ZnZrRuRh (space group F-43m); PET-OMat-S (machine-learned potential); incompressibility: 167 GPa
NbMo2C (space group Cmcm); GGA-PBEsol; incompressibility: 285 GPa
WO2 (space group Fm-3m), external pressure of 5 GPa; GGA-PBEsol; incompressibility: 350 GPa
TaWGe2Si2 (space group C2/m); GGA-PBEsol; incompressibility: 194 GPa
CaSn2S3 (space group P-3m1); GGA-PBEsol; incompressibility: 62 GPa
BeHgMnTe3 (space group Imm2); MACE-MPA-0 (machine-learned potential) (remark: not the ground state); incompressibility: 42 GPa
ordered Mg0.2Zn0.8Se (space group R3m); PET-OMAD-S+D3(BJ) (machine-learned potential); incompressibility: 63 GPa
VTaNbIr (space group F-43m); PET-OMAD-S (machine-learned potential); incompressibility: 225 GPa
Hg3STeSe (space group P21); PET-MAD-S 1.6 (machine-learned potential); incompressibility: 46 GPa
HfNb3P4 (space group Pm-3m); PET-OMAD-S (machine-learned potential); incompressibility: 166 GPa
ordered Hf0.5Zr0.5N (space group Pmma); PET-OMAD-S (machine-learned potential); incompressibility: 236 GPa
ordered Zr0.5Ti0.5Si (space group Pmn21); PET-MAD-S 1.6 (machine-learned potential); incompressibility: 132 GPa